DFT results

When Li2Zr7N10 in C2/m, monoclinic is calculated with r²SCAN, the atomic volume is 12.6 Å3/atom. When Li2SrO2 in P-3m1 is calculated with r²SCAN+rVV10, the atomic volume is 11.8 Å3/atom.